Calculated properties

Compound  Space group  Case  Theory  Result  measured
TlNi₃O₆ (010) surface  C2/m  12.7 Å thick layer  DFT (PBEsol)  specific surface energy 1.08 J/m2  -
AgAlTe₂  -  slab cut parallel to the (010) plane, ≈9-Å-thick layer, film plane {110} in the underlying cubic frame, outermost Te exchanged for Se  DFT (PBEsol)  electron affinity 4.33 eV  -
CdI2-type SnSe₂  -  Cd_Sn defect, on 1 of 9 sublattice sites  r²SCAN+rVV10  calculated widest gap in the density of states around EF 0.620 eV; calculated energy of the lowest unoccupied state relative to the highest occupied state 0.000 eV  undoped SnSe2 (CdI2 type (C6), P-3m1): band gap = 1.0 eV (indirect)
ScInS2  -  (11-20) film, about 7 Å thick (on the ordered crystal's own axes)  DFT (LDA)  electron affinity 4.26 eV  -